Computed values

- La3ZnIn2 (10-10) in P-3m1, thickness t = 14.1 Å: SCAN+rVV10 DOS within ~0.2 eV of EF 0.878 states/eV per atom
- CaNiIn4 (110) in Cmcm, thickness t = 8.5 Å: r2SCAN+rVV10 DOS within ~0.2 eV of EF 0.586 states/eV per atom
- YIr2GaSi in P4/nmm, (100) surface, 6.1 Å film: r2SCAN+SOC DOS within ~0.2 eV of EF 0.497 states/eV per atom
- AgCu3 in Imma: GGA-PBEsol DOS within ~0.2 eV of EF 0.287 states/eV per atom, polycrystalline shear modulus in the Voigt-Reuss-Hill approximation 47.26 GPa, VRH-averaged elastic modulus E 128.4 GPa, Poisson's ratio (Hill) 0.358, polycrystalline longitudinal elastic wave velocity vl 4.686 km s⁻¹, vt (polycrystal) 2.202 km s⁻¹
- ScRhAs (10-10) in P-62m, thickness t = 11.4 Å: r2SCAN+SOC DOS within ~0.2 eV of EF 0.633 states/eV per atom
- Nb2WSi2 (101) in P4/mbm, thickness t = 9.3 Å: rVV10 DOS within ~0.2 eV of EF 0.656 states/eV per atom
- CaSc2In3 (110) in P4/mmm, thickness t = 10.1 Å: r2SCAN meta-GGA (remark: doubtful) DOS within ~0.2 eV of EF 0.617 states/eV per atom
- Zr4C3P in R-3m, (11-20) surface, 8.4 Å film: TASK DOS within ~0.2 eV of EF 0.240 states/eV per atom
- La2AlSi in Pmc21, (010) surface, 6.1 Å film: HSE06 hybrid DFT DOS within ~0.2 eV of EF 0.981 states/eV per atom
- Ti2VGe2 (101) in P4/mbm, thickness t = 7.7 Å: GGA-PBEsol DOS within ~0.2 eV of EF 0.846 states/eV per atom
- SrPd2Al (10-10) in P6_3/mmc, thickness t = 3.8 Å: r2SCAN meta-GGA DOS within ~0.2 eV of EF 0.578 states/eV per atom
- Mn5Co2 (001) in C2/c, thickness t = 12.4 Å: GGA-PBEsol (remark: doubtful) DOS within ~0.2 eV of EF 1.215 states/eV per atom, degree of spin polarisation around EF -4.16 %, largest atomic spin magnetic moment 3.101 Bohr magnetons
- NbRu5Si4 (110) in P4/mmm, thickness t = 8.2 Å: GGA-PBEsol DOS within ~0.2 eV of EF 0.540 states/eV per atom
- VMoC in P3m1, (11-20) surface, 7.4 Å film: BEEF-vdW DOS within ~0.2 eV of EF 0.936 states/eV per atom
- LaY4Al5 (110) in P4/mmm, thickness t = 10.2 Å: rev-vdW-DF2 DOS within ~0.2 eV of EF 0.580 states/eV per atom
- Mg5Ag4Zn in P4/mmm, (101) surface, 9.8 Å film: GGA-PBEsol DOS within ~0.2 eV of EF 0.410 states/eV per atom
- Ni4Si in I4/m, (110) surface, 7.7 Å film: r2SCAN meta-GGA DOS within ~0.2 eV of EF 1.200 states/eV per atom
- Ba4LaO5 in I4: WC DOS within ~0.2 eV of EF 0.197 states/eV per atom
- Nb4ZnSi in P4/mcc, (101) surface, 5.9 Å film: HSE06 hybrid DFT DOS within ~0.2 eV of EF 0.576 states/eV per atom
- Fe3Sn, (10-10) slab, thickness ~9 Å, Pb replacing the outermost Sn atoms: MS-PBEl DOS within ~0.2 eV of EF 0.608 states/eV per atom, degree of spin polarisation around EF -30.55 %, largest atomic spin magnetic moment 2.631 Bohr magnetons
- Hf2ZnN in R-3m, (11-20) surface, 8.0 Å film: r2SCAN meta-GGA DOS within ~0.2 eV of EF 0.502 states/eV per atom
- V2Au in C2/m, (001) surface, 17.7 Å film: GAM DOS within ~0.2 eV of EF 1.084 states/eV per atom
- TiAuAl in I4mm: AM05 DOS within ~0.2 eV of EF 0.560 states/eV per atom, average band velocity magnitude at EF 3.883 10⁵ m/s
- BaCaZnIn (110) in F-43m, thickness t = 8.3 Å: BEEF-vdW DOS within ~0.2 eV of EF 0.853 states/eV per atom